DFT results

- Y8AsTe3S3 (R-3m, No. 166): r²SCAN+rVV10 optical absorption per unit volume of a small spherical particle in water between 400 and 700 nm 27 μm²/μm³, optical absorption per unit volume of a small spherical particle in water between 700 and 1350 nm 9.5 μm²/μm³
- Ca2Rh3As (calcium rhodium arsenide) (R-3m, No. 166): r²SCAN optical absorption per unit volume of a small spherical particle in water between 400 and 700 nm 21 μm²/μm³, optical absorption per unit volume of a small spherical particle in water between 700 and 1350 nm 4.9 μm²/μm³
- YZn2Sn intermetallic (P4/mmm, No. 123): r²SCAN optical absorption per unit volume of a small spherical particle in water between 400 and 700 nm 12 μm²/μm³, optical absorption per unit volume of a small spherical particle in water between 700 and 1350 nm 3.8 μm²/μm³
- Sr2PtAuP2 (strontium platinum gold phosphide) (P-6m2, No. 187): r²SCAN optical absorption per unit volume of a small spherical particle in water between 400 and 700 nm 21 μm²/μm³, optical absorption per unit volume of a small spherical particle in water between 700 and 1350 nm 6.6 μm²/μm³
- La2NiRh3 intermetallic (R-3m, No. 166): r²SCAN optical absorption per unit volume of a small spherical particle in water between 400 and 700 nm 12 μm²/μm³, optical absorption per unit volume of a small spherical particle in water between 700 and 1350 nm 3.5 μm²/μm³
- Ba2MgZn3Al4 intermetallic (P-4m2, No. 115): r²SCAN optical absorption per unit volume of a small spherical particle in water between 400 and 700 nm 16 μm²/μm³, optical absorption per unit volume of a small spherical particle in water between 700 and 1350 nm 7.1 μm²/μm³
- LiRh3Cd4 intermetallic (I4/mmm, No. 139): r²SCAN optical absorption per unit volume of a small spherical particle in water between 400 and 700 nm 24 μm²/μm³, optical absorption per unit volume of a small spherical particle in water between 700 and 1350 nm 5.5 μm²/μm³
- MgPd2Ga2 intermetallic (C2/c, No. 15): r²SCAN optical absorption per unit volume of a small spherical particle in water between 400 and 700 nm 19 μm²/μm³, optical absorption per unit volume of a small spherical particle in water between 700 and 1350 nm 4.7 μm²/μm³
- La3Bi2Sb (lanthanum bismuth antimonide) (Immm, No. 71): r²SCAN+rVV10 optical absorption per unit volume of a small spherical particle in water between 400 and 700 nm 11 μm²/μm³, optical absorption per unit volume of a small spherical particle in water between 700 and 1350 nm 4.7 μm²/μm³
- Sc4Ir3Zn (R-3m): r²SCAN optical absorption per unit volume of a small spherical particle in water between 400 and 700 nm 21 μm²/μm³, optical absorption per unit volume of a small spherical particle in water between 700 and 1350 nm 3.8 μm²/μm³
- Ca3Ga2Sn2 intermetallic (C2/m, No. 12): r²SCAN optical absorption per unit volume of a small spherical particle in water between 400 and 700 nm 16 μm²/μm³, optical absorption per unit volume of a small spherical particle in water between 700 and 1350 nm 5.6 μm²/μm³
- ScGa2 intermetallic (P6/mmm, No. 191): r²SCAN optical absorption per unit volume of a small spherical particle in water between 400 and 700 nm 12 μm²/μm³, optical absorption per unit volume of a small spherical particle in water between 700 and 1350 nm 4.5 μm²/μm³
- Zr2PdGa intermetallic (P4/mmm, No. 123): r²SCAN optical absorption per unit volume of a small spherical particle in water between 400 and 700 nm 22 μm²/μm³, optical absorption per unit volume of a small spherical particle in water between 700 and 1350 nm 4.4 μm²/μm³
- SrPd9Pt3 intermetallic (C2/m, No. 12): r²SCAN optical absorption per unit volume of a small spherical particle in water between 400 and 700 nm 17 μm²/μm³, optical absorption per unit volume of a small spherical particle in water between 700 and 1350 nm 3.7 μm²/μm³
- Ni3Pb2Se2 shandite: r²SCAN optical absorption per unit volume of a small spherical particle in water between 400 and 700 nm 14 μm²/μm³, optical absorption per unit volume of a small spherical particle in water between 700 and 1350 nm 5.8 μm²/μm³
- Ni2SbTe (Pbcm, No. 57): r²SCAN optical absorption per unit volume of a small spherical particle in water between 400 and 700 nm 22 μm²/μm³, optical absorption per unit volume of a small spherical particle in water between 700 and 1350 nm 3.8 μm²/μm³